With hybrid DFT (HSE06), we obtain for Sr3Au2Sn (space group P4/mmm) a calculated band gap Eg of 0.00 eV. Calculations on ordered Hf0.5Zr0.5Pt8 (space group C2/m) with DFT (PBEsol) yield a ΔEf of -0.52 eV atom⁻¹. With DFT (r2SCAN), we obtain for the PtLaGe3(110) surface (space group P2/m) (12.0-Å-thick slab) a calculated band gap Eg of 0.00 eV. Calculations on Y3AsSb2 (space group Fmmm) with DFT-LDA yield a volume of 26.2 Å³ per atom. With HSE06+D3, we obtain for Hf3S5Se (space group Cm) a lattice constant a of 13.72 Å, a unit-cell parameter b of 3.636 Å, a lattice constant c of 8.770 Å, a theoretical density of 6.143 g/cm^3, a mean distance to the closest neighbouring atom of 2.538 Å and a β (conventional cell) of 106.8 degrees. Calculations on the VMg5O6(010) surface (space group C2/m) (9.0-Å-thick slab) with LDA+U (remark: doubtful: it includes the strain energy of another functional's geometry) yield a surface energy γ of 2.71 J/m2. With DFT (PBEsol), we obtain for CaZnAs (space group C2/m) (remark: without LO-TO splitting) a highest Γ-point phonon frequency of 228 cm^-1. Calculations on a neutral As interstitial in ordered AlP0.25As0.75 (space group Pm) (32-atom host supercell) with DD-r2SCANH (remark: doubtful: a hybrid seldom loses a moment, so this one has probably kept a false state from its start) yield a calculated max. energy gap near EF of 1.392 eV, a calculated E_LUMO − E_HOMO of 0.000 eV, a total spin moment ms of the cell of 0.000 μB and a highest spin moment of any atom of 0.000 μB. With DFT (r2SCAN), we obtain for the GaRh2CaSi(100) surface (space group I4mm) (8.2-Å-thick slab) a surface energy γ of 1.70 J/m2. Calculations on Co3Ir4Ru (space group P4/mmm) with DFT (PBEsol) yield a density of states within about 0.2 eV of the Fermi energy of 1.180 states/eV per atom, a spin polarization P close to the Fermi level of -4.20 %, an arithmetic mean of the Voigt and Reuss shear moduli of 200.4 GPa, a polycrystalline Young's modulus (Hill) of 496.9 GPa, an elastic stiffness c11 of 616.8 GPa and an elastic stiffness c12 of 123.8 GPa. Calculations on a neutral Sn-on-S antisite defect (next to 4 Ge and 2 Sn) in SnGe2STe2 (space group Pm) (24-atom host supercell) with hybrid DFT (HSE06) yield a calculated max. energy gap near EF of 0.305 eV and a calculated E_LUMO − E_HOMO of 0.000 eV. With DFT (PBEsol), we obtain for a neutral Ga-on-As antisite defect (site 4 of 4) in ordered Ga0.25Al0.75As (space group P3m1) (32-atom host supercell) (remark: doubtful) a calculated max. energy gap near EF of 0.224 eV. In the lab, undoped Ga0.25Al0.75As (alloy, F-43m) shows a band gap of 2.0 eV (300 K, indirect, Schottky barrier photoresponse). Calculations on Pd2Ca2TeSeO12 (space group C2) with DFT (PBEsol) yield an isotropic aggregate VS of 3.260 km/s and a θD from the mean sound velocity of 467.0 K. Calculations on GaZnRh4Sc2 (space group P4/mmm) with DFT (r2SCAN) yield a density of states within about 0.4 eV of the Fermi energy of 0.312 states/eV per atom. Calculations on Cu6PtPdCd3Mg (space group R3m) with PET-OMat-S (machine-learned potential) yield a volume of 15.4 Å³ per atom. With DFT (r2SCAN), we obtain for the (110) surface of Zr5C2N3 (space group I4/mmm) (6.9 Å film) a density of states within about 0.2 eV of the Fermi energy of 0.264 states/eV per atom.